{"formula": "Fe2PtNi9", "sg": "Cmmm, orthorhombic", "xc": "DFT-PBEsol", "cell length a [Å]": 5.003, "unit-cell parameter b [Å]": 15.00, "lattice parameter c [Å]": 3.507, "density [g/cm^3]": 10.53, "mean nearest-neighbour (NN) spacing [Å]": 2.447, "smallest first-neighbour distance of platinum [Å]": 2.501}
{"formula": "PbHg2SeTe2", "sg": "P3m1", "case": "at 2 GPa", "xc": "DFT (r2SCAN)", "cell length a [Å]": 4.501, "lattice parameter c [Å]": 23.99, "density [g/cm^3]": 7.436, "mean nearest-neighbour (NN) spacing [Å]": 2.797, "⟨d⟩ from the Hg site to its 4 NNs [Å]": 2.755}
{"formula": "La2Cd2Ge", "sg": "Cmcm, orthorhombic", "case": "under uniaxial strain of +1.5% in the [100] direction", "xc": "DFT (r2SCAN)", "cell length a [Å]": 4.365, "unit-cell parameter b [Å]": 28.46, "lattice parameter c [Å]": 4.605, "density [g/cm^3]": 6.677, "mean nearest-neighbour (NN) spacing [Å]": 2.962, "smallest first-neighbour distance of cadmium [Å]": 2.731}
{"formula": "AlAu3O6", "sg": "C2/m, monoclinic", "case": "under uniaxial strain of +1% in the [010] direction", "xc": "hybrid DFT (HSE06)", "remark": "doubtful: two programs disagree under PBEsol", "cell length a [Å]": 9.047}
{"formula": "RuMo4Ni", "sg": "P3m1", "case": "at 2.5 GPa", "xc": "DFT (r2SCAN)", "cell length a [Å]": 2.715, "lattice parameter c [Å]": 13.66, "density [g/cm^3]": 10.35, "mean nearest-neighbour (NN) spacing [Å]": 2.674, "smallest first-neighbour distance of molybdenum [Å]": 2.627, "longest Mo bond length in the first coordination shell [Å]": 2.929}
{"formula": "RuRhNiCu", "sg": "Cmm2, orthorhombic", "xc": "DFT-PBEsol", "cell length a [Å]": 2.674, "unit-cell parameter b [Å]": 4.367, "lattice parameter c [Å]": 8.591, "density [g/cm^3]": 10.80, "mean nearest-neighbour (NN) spacing [Å]": 2.502}
{"formula": "CoSe2", "sg": "C2/m", "xc": "DFT (r2SCAN)", "cell length a [Å]": 17.84, "unit-cell parameter b [Å]": 3.542, "lattice parameter c [Å]": 4.883, "density [g/cm^3]": 7.005, "mean nearest-neighbour (NN) spacing [Å]": 2.349, "cell angle beta (conventional cell) [deg]": 90.36, "observed": "CoSe2 (trogtalite, pyrite type, cubic, Pa-3): density = 7.09 g/cm³"}
{"formula": "NbS2", "sg": "R-3m", "case": "+1.2% biaxial strain in the (0001) plane", "xc": "r²SCAN+D3(BJ)", "cell length a [Å]": 3.411, "lattice parameter c [Å]": 18.04, "density [g/cm^3]": 4.304, "mean nearest-neighbour (NN) spacing [Å]": 2.480, "smallest first-neighbour distance of sulfur [Å]": 2.480, "longest S bond length in the first coordination shell [Å]": 2.480, "observed": "unstrained NbS2 (rhombohedral, R3m): density = 4.4 g/cm³ (298 K)"}
{"formula": "NaAgGaAlO4", "sg": "I-4, tetragonal", "case": "ordered, space group I-4, 100% unlike pairs", "xc": "DFT (r2SCAN)", "cell length a [Å]": 5.025, "lattice parameter c [Å]": 8.149, "density [g/cm^3]": 4.706, "mean nearest-neighbour (NN) spacing [Å]": 1.921}
{"formula": "Sn2Ge3Se2Te3", "sg": "Imm2", "xc": "DFT (r2SCAN)", "cell length a [Å]": 4.161, "unit-cell parameter b [Å]": 6.049, "lattice parameter c [Å]": 22.47, "density [g/cm^3]": 5.850, "mean nearest-neighbour (NN) spacing [Å]": 2.793, "smallest first-neighbour distance of germanium [Å]": 2.644}
{"formula": "IrPtNi2Al4", "sg": "I4mm", "case": "-1.5% uniaxial strain along [110]", "xc": "DFT (r2SCAN)", "cell length a [Å]": 4.045, "lattice parameter c [Å]": 12.67, "density [g/cm^3]": 9.815, "mean nearest-neighbour (NN) spacing [Å]": 2.534, "smallest first-neighbour distance of iridium [Å]": 2.532, "longest Ir bond length in the first coordination shell [Å]": 3.186}
{"formula": "Ru4IrCo", "sg": "P3m1", "case": "-1.6% uniaxial strain along [11-20]", "xc": "DFT-PBEsol", "cell length a [Å]": 2.677, "lattice parameter c [Å]": 12.60, "density [g/cm^3]": 14.06, "mean nearest-neighbour (NN) spacing [Å]": 2.575, "smallest first-neighbour distance of cobalt [Å]": 2.520, "longest Co bond length in the first coordination shell [Å]": 2.677}